Nb3VS10 (space group Pm) by r2SCAN+D3(BJ) (remark: doubtful) → average electron effective mass 0.46 mₑ
Cs₂MoOF₅ (space group I4mm) by LDA (remark: doubtful) → average electron effective mass 6.83 mₑ